## Al1 Ti1 (#123), single Ti self-diffusion hop by the vacancy mechanism, d = 2.81 Å, Δ(x, y, z) = (1, 0, 0) in fractional coordinates
RPBE results
remark: not checked against measurements; not relaxed in its magnetic state
migration energy Em: 1.04 eV

## Al1 Zr1 (#63), single Al self-diffusion hop by the vacancy mechanism, d = 2.64 Å, Δ(x, y, z) = (0, -0.14, 0.5) in fractional coordinates
RPBE results
remark: not checked against measurements; not relaxed in its magnetic state
migration energy Em: 0.95 eV